First-principles data

MoNbHf2N4 (space group P3m1), (0001)-plane biaxial strain: +1.6% by LDA => near-Fermi-level density of states (DOS, window half-width ≈ 0.2 eV) 0.483 states/eV per atom, E_strain 8.663 meV/atom, mean in-plane stress (negative in compression) 7.860 GPa
ordered In0.5Al1.5O3 (space group R3), (0001)-plane biaxial strain: +1.2% by PBEsol => calculated band gap 3.47 eV
Ti2ZrHfO8 (space group C222), (001)-plane biaxial strain: +3% by PBE (remark: doubtful) => effective mass of electrons 0.88 m₀
SnMgO2 (space group P4mm), 4 GPa by LDA => effective mass of electrons 0.45 m₀